{"compound": "tetragonal chromium monoboride", "system": "[110], [001] shear strain component = +6.75%", "method": "vdW-DF-C09", "DOS within ~0.2 eV of E_F [states/eV per atom]": 0.544}